Calculated properties

| formula | system | method | remark | result |
|---|---|---|---|---|
| aqueous Si(OSiH3)2(OH)-OH + H3PO4 reaction (Si–O cleavage, SiO2 cluster model) | 3 added explicit waters, c(etchant) = 1 mol/L, along the associative path | r2SCAN-D4/SMD//B3LYP-D4 | this method missed its lab check | ΔG‡(25 °C, largest rise from reactants or any earlier minimum) 60.7 kJ mol⁻¹; log10 of the per-bond transition state theory rate in s⁻¹ at 25 °C in 1 M etchant 2.2 |
| the aqueous cleavage of the Ge-Si bond of GeF3-SiH3 (a cluster model of SiGe) by water | 3 further explicit waters, in pure water, associative path | PBE0-D3(BJ)/SMD//B3LYP-D4 | this method missed its lab check; ωB97M-V's barriers for Ge and SiGe are far above those from measured etch rates | ΔG‡(25 °C, largest rise from reactants or any earlier minimum) 180.7 kJ mol⁻¹; log10 of the pseudo-first-order Eyring rate constant per bond in s⁻¹ at 25 °C in pure water -18.9 |
| Ge-H bond oxidation by H2O2 in water (SiGe cluster model GeH2(SiH3)-H) | +3 explicit H2O, 1 M etchant, 1-step oxidation | PBE0-D3(BJ)/SMD//B3LYP-D4 | this method missed its lab check; B3LYP-D4 and ωB97M-V disagree, so the saddle may be misplaced; ωB97M-V's barriers for Ge and SiGe are far above those from measured etch rates | ΔG‡(25 °C, largest rise from reactants or any earlier minimum) 131.5 kJ mol⁻¹; log10 of the per-bond transition state theory rate in s⁻¹ at 25 °C in 1 M etchant -10.2 |
| aqueous cleavage of the Si-H bond of Si(SiH3)(PH2)(OH)-H (a cluster model of silicon with phosphorus) by water | 3 additional explicit water molecules, pure water, associative mechanism | ωB97M-V/SMD//B3LYP-D4 | this method missed its lab check | ΔG‡(25 °C, largest rise from reactants or any earlier minimum) 101.5 kJ mol⁻¹; log10 of the pseudo-first-order Eyring rate constant per bond in s⁻¹ at 25 °C in pure water -5.0 |
| aqueous-phase reaction of H2O with Si(SiH3)2(OH)-SiH3 (Si cluster model) that breaks the Si-Si bond | 4 additional explicit water molecules, pure water, associative mechanism | PBE0-D3(BJ)/SMD//B3LYP-D4 | this method missed its lab check | ΔG‡(25 °C, largest rise from reactants or any earlier minimum) 101.7 kJ mol⁻¹; log10 of the pseudo-first-order Eyring rate constant per bond in s⁻¹ at 25 °C in pure water -5.0 |
| Mo–O bond-breaking reaction of the MoO3 model cluster MoO2(OH)-OMoO2OH with HO2⁻ (O–O bond retained) in water | 3 extra explicit H2O, [etchant] = 1 M, incoming ligand coordinates to the metal first | r2SCAN-D4/SMD//B3LYP-D4 | this method missed its lab check; the vibrations don't confirm a saddle; the metal has fewer neighbors than in many solids, so may react far more easily than its film; the metal may hold too few waters; ωB97M-V's barriers on metals are below measured ones; forms with a further bridge, which can be much lower, were left out | ΔG‡(25 °C, largest rise from reactants or any earlier minimum) 49.0 kJ mol⁻¹; log10 of the per-bond transition state theory rate in s⁻¹ at 25 °C in 1 M etchant 4.2 |
| H3O⁺-assisted Si–N bond scission by HF in water at a corner Si(OH)-NH unit of the silicon nitride cage cluster Si4(NH)6 with its remaining corners capped by H | 3 more waters included explicitly, 1 mol dm⁻³ etchant with its components already associated, proceeds directly with no adduct | LC-ωPBE-D3(BJ)/SMD//B3LYP-D4 | this method missed its lab check; ωB97M-V's Si-N barriers are far below those from measured etch rates | ΔG‡(25 °C, largest rise from reactants or any earlier minimum) 14.3 kJ mol⁻¹; base-10 logarithm of the per-bond Eyring rate in s⁻¹ at 25 °C and a pre-associated etchant concentration of 1 mol L⁻¹ 10.3 |
| Si-N bond scission by aqueous HF in Si(NH2)2F-NHSiH3 (a model cluster for Si3N4) | 4 added explicit waters, c(etchant) = 1 mol/L, along the associative path | r2SCAN-D4/SMD//B3LYP-D4 | this method missed its lab check; probably overstates the barrier, as another protonated group would leave first; ωB97M-V's Si-N barriers are far below those from measured etch rates | ΔG‡(25 °C, largest rise from reactants or any earlier minimum) 54.3 kJ mol⁻¹; log10 of the per-bond transition state theory rate in s⁻¹ at 25 °C in 1 M etchant 3.3 |
| the aqueous cleavage of the Si-N bond of Si(NH2)2-NH in the ring Si(NH2)2NH(SiH2NH) (a cluster model of silicon nitride) by HF2⁻ | 3 further explicit waters, etchant at 1 mol/L, an alternative to the lowest path found, associative path | ωB97M-V/SMD//B3LYP-D4 | this method missed its lab check; ωB97M-V's Si-N barriers are far below those from measured etch rates | ΔG‡(25 °C, largest rise from reactants or any earlier minimum) 38.7 kJ mol⁻¹ |
| Si–O bond rupture in the Si(NH2)(OH)2-OSiH3 cluster model of silicon oxynitride on acid hydrolysis by H3O⁺ in aqueous medium | 1 M etchant, 3 more waters treated explicitly, associative channel, distinct from the lowest-lying path found | ωB97M-V/SMD//B3LYP-D4 | this method missed its lab check | ΔG‡(25 °C, largest rise from reactants or any earlier minimum) 36.0 kJ mol⁻¹ |
| aqueous Al(OH)2(H2O)-OAl(OH)2(H2O) + HBr reaction (Al–O cleavage, Al2O3 cluster model) | 3 more waters included explicitly, 1 mol dm⁻³ etchant with its components already associated, proceeds directly with no adduct | ωB97M-V/C-PCM//B3LYP-D4 | this method missed its lab check; the metal has fewer neighbors than in many solids, so may react far more easily than its film; the metal may hold too few waters; ωB97M-V's barriers on metals are below measured ones; forms with a further bridge, which can be much lower, were left out | ΔG‡(25 °C, largest rise from reactants or any earlier minimum) 51.2 kJ mol⁻¹; base-10 logarithm of the per-bond Eyring rate in s⁻¹ at 25 °C and a pre-associated etchant concentration of 1 mol L⁻¹ 3.8 |
| HF-aided aqueous reaction of water with the SiO2 model cluster Si(OH)3-OSiH3 that breaks the Si–O bond | 1 M etchant, 3 more waters treated explicitly, associative channel, distinct from the lowest-lying path found | PBE0-D3(BJ)/SMD//B3LYP-D4 | this method missed its lab check | ΔG‡(25 °C, largest rise from reactants or any earlier minimum) 87.9 kJ mol⁻¹ |
| Si-N bond scission by aqueous HF in Si(OH)3-NHSiF3 (a model cluster for Si3N4) | 1 M etchant, 3 more waters treated explicitly, associative channel, distinct from the lowest-lying path found | r2SCAN-D4/SMD//B3LYP-D4 | this method missed its lab check; ωB97M-V's Si-N barriers are far below those from measured etch rates | ΔG‡(25 °C, largest rise from reactants or any earlier minimum) 50.9 kJ mol⁻¹ |
| aqueous-phase scission of the silicon–oxygen bond in Si(OSiH3)F2-OSiH3 (a molecular model for SiO2) by the HF2⁻ ion | 1 M etchant, 3 more waters treated explicitly, associative channel, distinct from the lowest-lying path found | ωB97M-V/C-PCM//B3LYP-D4 | this method missed its lab check | ΔG‡(25 °C, largest rise from reactants or any earlier minimum) 33.0 kJ mol⁻¹ |
| aqueous reaction Si(NH2)3-NHSiF3 + HF2⁻ (Si–N scission, SiN_x cluster model) | 3 added explicit waters, c(etchant) = 1 mol/L, along the associative path | ωB97M-V/C-PCM//B3LYP-D4 | this method missed its lab check; probably overstates the barrier, as another protonated group would leave first; ωB97M-V's Si-N barriers are far below those from measured etch rates | ΔG‡(25 °C, largest rise from reactants or any earlier minimum) 82.6 kJ mol⁻¹; log10 of the per-bond transition state theory rate in s⁻¹ at 25 °C in 1 M etchant -1.7 |
| aqueous-phase splitting by the HF2⁻ ion of the Ga–N linkage in the [Ga(OH)3–NH2]⁻ cluster representing GaN at high pH | 3 extra explicit H2O, [etchant] = 1 M, incoming ligand coordinates to the metal first | ωB97M-V/C-PCM//B3LYP-D4 | this method missed its lab check; continuum solvation is poor at so high a charge; the metal has fewer neighbors than in many solids, so may react far more easily than its film; the metal may hold too few waters; ωB97M-V's barriers on metals are below measured ones | ΔG‡(25 °C, largest rise from reactants or any earlier minimum) 11.1 kJ mol⁻¹; log10 of the per-bond transition state theory rate in s⁻¹ at 25 °C in 1 M etchant 10.9 |